Ba₅Cl₂Br₈ (space group P4/n, tetragonal) by HSE06@PBE => computed band gap 5.54 eV